DFT results

With r²SCAN+rVV10, we obtain for R-3m KPrO2(10-14) on P213 FeSi(110) a work of separation of 1.04 J/m², a shortest nearest-neighbour distance across the interface of 1.66 Å and an interface dipole potential step ΔV of -2.79 eV.
With r²SCAN+rVV10, we obtain for a F-43m InSb(110)/P-4m2 InGaSb2(112) [zincblende (110)] stack, lattice match 2 a work of separation of 1.16 J/m², a smallest atom-to-atom distance between the two slabs of 2.66 Å and an interfacial dipole shift of -0.08 eV.
With r²SCAN+rVV10, we obtain for Ta(110) on LiF(001) (rock salt structure) (remark: this method failed a lab check: a work of adhesion's change between two substrates) a work of separation of 0.31 J/m², a min(W_sep, 2γ_metal) of 0.31 J/m² and a Young's contact angle of 153 deg.
With r²SCAN+rVV10, we obtain for Fm-3m RbI(100) on I4/mmm Ca4Bi2O(001) a work of separation of 0.25 J/m², a shortest nearest-neighbour distance across the interface of 3.47 Å and an interface dipole potential step ΔV of -0.62 eV.